First-principles data

bilayer of GaSe-type GaInS2 (S-Ga-In-S from the bottom) on PtSe2 sliding from AbC AccA to AbC BaaB stacking, stacking listed bottom to top, anions in uppercase, layers strained to a common in-plane lattice constant by LDA (remark: not checked against measurements) => unit cell length a 3.669 Å, change in the vacuum-to-vacuum electric potential difference, top minus bottom -133.2 mV, 2D switchable OOP polarization (half the absolute change in dipole moment per area) 0.590 pC/m, sliding barrier per unit cell out of AbC BaaB stacking 23.33 meV per unit cell, sliding barrier per area (out of AbC BaaB stacking) 2.001 meV/Å², energy barrier to sliding out of AbC AccA stacking 22.09 meV per unit cell